Formula; System; Functional; Remark; Result
indium gallium oxide (amorphous, 1 In per 5 Ga); "Ga atom (with a share of the trapped electrons; neighbours O at 1.87, 1.91 and 1.96 Å; nearest metal Ga at 2.66 Å; 1.73 Å from the defect) at an O vacancy (charge 0; the missing O was bonded to 1 In and 2 Ga; nearest metals Ga at 1.5 Å, Ga at 1.7 Å, In at 2.2 Å, Ga at 3.5 Å and Ga at 3.6 Å)"; HSE06 on r2SCAN geometries; "such values missed their lab check; a learned potential made the glass"; "⁷¹Ga quadrupolar coupling constant C_Q 20.7 MHz; η_Q 0.44"
amorphous Ga2O3; "Ga atom (bonded to 4 O; 2.82 Å from the defect) at interstitial H (charge -1; as H on metal; nearest metals Ga at 1.5 Å, Ga at 2.2 Å, Ga at 2.7 Å, Ga at 2.8 Å and Ga at 2.9 Å)"; r2SCAN meta-GGA; "such values missed their lab check; a learned potential made the glass; usually not the lowest form at this charge"; "⁷¹Ga quadrupolar coupling constant C_Q -10.9 MHz; η_Q 0.20"
indium gallium oxide (amorphous, 2 In per 1 Ga); "Ga atom (bonded to 4 O; 3.11 Å from the defect) at interstitial H (charge -1; as H on metal; nearest metals Ga at 1.5 Å, In at 2.5 Å, Ga at 2.6 Å, Ga at 3.1 Å and In at 3.4 Å)"; r2SCAN meta-GGA; "such values missed their lab check; a learned potential made the glass; usually not the lowest form at this charge; includes a lasting rearrangement of the glass"; "⁷¹Ga quadrupolar coupling constant C_Q 14.8 MHz; η_Q 0.21"
amorphous In-Ga-Zn-O (In:Ga:Zn = 1:4:1); "Ga atom (bonded to 4 O; 3.12 Å from the defect) at interstitial H (charge +1; as a hydroxyl; nearest metals Ga at 2.5 Å, Ga at 2.5 Å, Ga at 2.8 Å, Ga at 2.8 Å and In at 3.0 Å)"; HSE06 on r2SCAN geometries; "such values missed their lab check; a learned potential made the glass"; ⁷¹Ga quadrupolar coupling constant C_Q 5.1 MHz
gallium zinc oxide (amorphous, 5 Ga per 1 Zn); "Ga atom (bonded to 4 O; 3.46 Å from the defect) at an O vacancy (charge +2; the missing O was bonded to 2 Ga and 1 Zn; nearest metals Ga at 2.1 Å, Ga at 2.5 Å, Zn at 2.6 Å, Ga at 2.9 Å and Ga at 3.3 Å)"; r2SCAN meta-GGA; "such values missed their lab check; a learned potential made the glass; includes a lasting rearrangement of the glass"; "⁷¹Ga quadrupolar coupling constant C_Q -7.6 MHz; η_Q 0.20"
amorphous In-Ga-Zn-O (In:Ga:Zn = 3:1:1); Ga atom (bonded to 5 O at 1.87 to 2.08 Å), no defects, quench #8; r2SCAN meta-GGA; "such values missed their lab check; a learned potential made the glass"; "⁷¹Ga quadrupolar coupling constant C_Q 11.2 MHz; η_Q 0.41"
indium gallium oxide (amorphous, 1 In per 2 Ga); "Ga atom (bonded to 4 O; 3.32 Å from the defect) at interstitial H (charge +1; as a hydroxyl; nearest metals Ga at 2.3 Å, In at 2.7 Å, Ga at 3.1 Å, In at 3.3 Å and Ga at 3.3 Å)"; r2SCAN meta-GGA; "such values missed their lab check; a learned potential made the glass"; "⁷¹Ga quadrupolar coupling constant C_Q 19.5 MHz; η_Q 0.69"
amorphous In-Ga-Zn oxide (In:Ga:Zn = 2:1:1); "Ga atom (bonded to 4 O; 2.71 Å from the defect) at an O vacancy (charge +2; the missing O was bonded to 2 Ga and 1 Zn; nearest metals Ga at 1.8 Å, Zn at 1.9 Å, Ga at 2.7 Å, Ga at 2.7 Å and Ga at 3.4 Å)"; LAK on r2SCAN geometries; "such values missed their lab check; a learned potential made the glass"; ⁷¹Ga quadrupolar coupling constant C_Q 21.0 MHz